We ran r²SCAN on monoclinic PtZn38GeTe40 (010) in Pm, #6 (remark: on the Zn2PtGeTe4 side of (010), nearest to Pt) and found that its r2SCAN saddle-point energy for H2 dissociation is 0.14 eV.